Computed values

Crystal & Method & Result \\
\hline
elementary silicon diffusion step for charge q = +1 via Si(4+)-O-Si(4+) in amorphous SiO2 structure F (crossing 24, 131° Si-O-Si angle) & HSE06 (CP2K, on relaxed structures, arrangements: 3, cutoff ry: 1200, force limit: 0.02, mesh: 1) & defect formation energy E_form (atom referenced to its energy in c-Si, reference host in the same charge state) -0.35 eV \\
sulfur diffusion step across site 1 (Si–O–Si = 114°) of amorphous SiO2 network model B at a strain of -2.1% and a charge of -1, following Si(IV)–O–Al with Al substituted for Si(IV) & HSE06 & defect formation energy E_form (atom referenced to its energy in c-Si, reference host in the same charge state) 0.73 eV; ΔE of the hop -0.310 eV; migration barrier height ΔE_m 0.74 eV \\
Li jump between two O neighbors of Si⁴⁺ at a thick (001) Si/SiO2 interface (structure D, charge state +1, around site 21, Si-O-Si = 135° and 130°) & HSE06 & defect formation energy E_form (atom referenced to its energy in c-Si, reference host in the same charge state) -2.84 eV; ΔE of the hop 0.08 eV; migration barrier height ΔE_m 0.6 eV \\
gallium diffusion step along O-Si⁴⁺-O with the Si⁴⁺ replaced by Ge (around 76, 137° and 158° Si-O-Si angles) in model A of the amorphous SiO2 network with overall charge +1 & HSE06 & defect formation energy E_form (atom referenced to its energy in c-Si, reference host in the same charge state) -2.47 eV \\
As jump along the O-Si⁴⁺-O unit around site 34 (Si-O-Si bond angles of 155° and 145°) in model E of the Si(111)-SiO2 interface at a strain of +3.7% and a total charge of +1 & HSE06 & defect formation energy E_form (atom referenced to its energy in c-Si, reference host in the same charge state) 2.49 eV \\
B hopping along Si³⁺-Si³⁺-O at a Si(001)/SiO2 interface, model B (entry 2: Si-Si 2.26 Å, Si-O-Si 125°) with charge +1 & HSE06 & defect formation energy E_form (atom referenced to its energy in c-Si, reference host in the same charge state) 3.03 eV; ΔE of the hop -2.98 eV; migration barrier height ΔE_m 1.34 eV \\